Simulation summary

Q: What does r2SCAN give for AlZr₈ in No. 139?
A: The states at the Fermi level is 0.92 per eV per atom.

Task: estimate the r2SCAN result for Fe2Rh3Pd2 in Cmmm.
Answer: states at the Fermi level 0.93 per eV per atom

Q: What does r2SCAN give for CaCu₂Ge₂Mg in No. 164?
A: The states at the Fermi level is 0.33 per eV per atom.

Q: What does r2SCAN give for Ti2V4In3C3 in C2/c?
A: The states at the Fermi level is 0.59 per eV per atom.

Task: estimate the r2SCAN result for Au₈Ga in No. 139.
Answer: states at the Fermi level 0.30 per eV per atom

Q: What does r2SCAN give for Mg₃Pt₂ in No. 12?
A: The states at the Fermi level is 0.29 per eV per atom.

Task: estimate the r2SCAN result for FeNi₁₄Rh in No. 38.
Answer: states at the Fermi level 1.02 per eV per atom

Task: estimate the r2SCAN result for Co₅NiZr₆ in No. 71.
Answer: states at the Fermi level 0.60 per eV per atom

Task: estimate the r2SCAN result for In₃Rh₂ in No. 164.
Answer: states at the Fermi level 0.64 per eV per atom

Q: What does r2SCAN give for GeHfRhRu in No. 119?
A: The states at the Fermi level is 0.25 per eV per atom.

Q: What does r2SCAN give for Al₇Mn₃Sc₃Si₅ in No. 194?
A: The states at the Fermi level is 0.14 per eV per atom.

Q: What does r2SCAN+rVV10 give for LaSbTe in No. 129?
A: The states at the Fermi level is 0.23 per eV per atom.